NaRhBr4 (sodium rhodium bromide) in C2/m was studied in r2SCAN+rVV10, where its electron mass parallel to the b-axis equals 0.57 m_e, its effective electron mass at 2° to the a direction equals 2.2 m_e and its electron effective mass at 2° from the normal to the ab plane equals 34 m_e.
Within r2SCAN+rVV10, C26H16N8O4 in P-1 is found to have a m_e* at 3° from [110] of 2.2 m_e and an effective electron mass at 24° to the a direction of 5.4 m_e.
Ca3Al2N4 (calcium aluminum nitride) in P212121 was studied in r2SCAN, where its electron mass parallel to the b-axis equals 0.38 m_e, its electron mass parallel to the c-axis equals 0.41 m_e and its electron m* (∥ a) equals 0.42 m_e.
Li2 O6 Pt1 Te1 in Pnn2 was studied in r2SCAN, where its electron mass parallel to the c-axis equals 0.97 m_e, its electron m* (∥ a) equals 5.0 m_e and its electron mass parallel to the b-axis equals 11 m_e.
Na2UO3 (sodium uranium oxide) in C2/m was studied in r2SCAN+U, where its electron mass parallel to the b-axis equals 4.0 m_e and its electron m* (∥ a) equals 4.1 m_e.
Within r2SCAN+rVV10, Al1 As1 Se4 in C2/c is found to have a m_e* at 8° from [10−1] of 0.45 m_e, a m_e* at 8° from [101] of 0.91 m_e and an electron mass parallel to the b-axis of 1.2 m_e.
Within r2SCAN, Ca2OsIO6 in C2/m is found to have an effective electron mass at 5° to the a direction of 0.65 m_e, an electron effective mass at 5° from the normal to the ab plane of 3.6 m_e and an electron mass parallel to the b-axis of 4.2 m_e.
Ca2As3 (calcium arsenide) in P2/c was studied in r2SCAN, where its electron effective mass at 6° from the normal to the ab plane equals 0.17 m_e, its effective electron mass at 6° to the a direction equals 0.51 m_e and its electron mass parallel to the b-axis equals 1.8 m_e.
Within r2SCAN, K2Tl2PtO6 (potassium thallium platinum oxide) in C2/m is found to have a m_e* at 3° from [10−1] of 0.63 m_e, an electron mass parallel to the b-axis of 0.67 m_e and a m_e* at 3° from [101] of 0.68 m_e.
Pb3Pa2Se8 (lead protactinium selenide) in C2/m was studied in r2SCAN+rVV10, where its m_e* at 23° from [101] equals 2.5 m_e, its electron mass parallel to the b-axis equals 4.7 m_e and its m_e* at 19° from [10−1] equals 47 m_e.
Within r2SCAN+rVV10, C13H14O6 in P-1 is found to have an effective electron mass at 4° to the a direction of 1.7 m_e and a conduction-band effective mass 4° off the ac-plane normal of 7.0 m_e.
Cs3Al2As3 (cesium aluminum arsenide) in P21/m was studied in r2SCAN+rVV10, where its electron effective mass at 3° from the normal to the ab plane equals 0.41 m_e, its electron mass parallel to the b-axis equals 0.52 m_e and its effective electron mass at 3° to the a direction equals 0.72 m_e.
Within r2SCAN+U, Y2MgCoO6 (yttrium magnesium cobalt oxide) in P21/c is found to have an electron mass parallel to the b-axis of 3.4 m_e, a CB effective mass m_e* at 19° from the a* direction of 3.6 m_e and an electron effective mass in a direction tilted 19 degrees from the c axis of 34 m_e.
C14H4Br10 in P-1 was studied in r2SCAN+rVV10, where its m_e* at 13° from [11−1] equals 0.39 m_e, its m_e* at 20° from [111] equals 0.64 m_e and its effective electron mass at 18° to the a direction equals 6.0 m_e.
C26H34N4O6S2 in P-1 was studied in r2SCAN+rVV10, where its conduction-band effective mass 19° off the ac-plane normal equals 5.5 m_e, its m_e* at 23° from [1−11] equals 16 m_e and its m_e* at 15° from [10−1] equals 22 m_e.
Within r2SCAN+rVV10, BaAg2Pa2S7 (barium silver protactinium sulfide) in I4/mmm is found to have a m_e* (∥ ab) of 4.8 m_e and an electron mass parallel to the c-axis of 20 m_e.
Within r2SCAN+rVV10, PbYbBr4 (lead ytterbium bromide) in P2/m is found to have an electron mass parallel to the b-axis of 0.47 m_e, an electron mass parallel to the c-axis of 0.78 m_e and an electron m* (∥ a) of 7.2 m_e.
KBeScF6 (potassium beryllium scandium fluoride) in P21/m was studied in r2SCAN, where its electron mass parallel to the b-axis equals 3.2 m_e and its electron effective mass at 7° from the normal to the ab plane equals 49 m_e.
Within r2SCAN+rVV10, C11H11ClN2O in P21 is found to have a m_e* at 9° from [10−1] of 4.7 m_e, an electron mass parallel to the b-axis of 20 m_e and a m_e* at 22° from [101] of 27 m_e.
Within r2SCAN+rVV10, Tl2BaS2 (thallium barium sulfide) in R-3m is found to have a m_e* (∥ ab) of 0.46 m_e and an electron mass parallel to the c-axis of 0.82 m_e.
C8H20AuClN4O2 in C2/c was studied in r2SCAN+rVV10, where its electron mass parallel to the b-axis equals 0.86 m_e and its electron m* (∥ a) equals 2.2 m_e.
Within r2SCAN, alpha-Pb3V2O8 in C2 is found to have a CB effective mass m_e* at 10° from the a* direction of 1.2 m_e, an electron mass parallel to the b-axis of 2.9 m_e and an electron effective mass in a direction tilted 10 degrees from the c axis of 11 m_e.
RbAg2SbS4 in P3221 was studied in r2SCAN+rVV10, where its m_e* (∥ ab) equals 0.24 m_e and its electron mass parallel to the c-axis equals 0.25 m_e.
K3AuO2 (potassium gold oxide) in P42/mnm was studied in r2SCAN, where its m_e* (∥ ab) equals 1.9 m_e and its electron mass parallel to the c-axis equals 3.4 m_e.